DFT results

surface reaction N₂H₄(ads) + O(ads) → NH₂NH(ads) + OH(ads) on Ru(0001) bearing 5.9 preadsorbed O per nm², 1.02 nm² cell / RPBE//rev-vdW-DF2 / activation barrier for the back reaction starting from separately adsorbed products: 0.41 eV / change in transition-state energy from the clean surface, with both energies relative to the gas: 0.43 eV
ALD surface step H₂* + F* → HF* + H* on Mo(110) with 10.7 nm⁻² of preadsorbed F, 1.12 nm² cell / optB88-vdW//rev-vdW-DF2 (remark: the same calculation in rev-vdW-DF2 missed its lab check on clean surfaces' barriers; an adsorbed state may be short-lived; the layer has a lower arrangement that the search missed) / activation barrier for the back reaction starting from separately adsorbed products: 0.71 eV
the reaction HCOOH* → HCO* + OH* on Rh(111) precovered with 6.0 Cl per nm², 1.01 nm² cell / RPBE//rev-vdW-DF2 (remark: the barrier may be too high, as the path starts above the reactants' lowest state) / activation barrier for the back reaction starting from separately adsorbed products: 0.60 eV / E_TS relative to the gas-phase reactant: 1.53 eV / change in transition-state energy from the clean surface, with both energies relative to the gas: 0.82 eV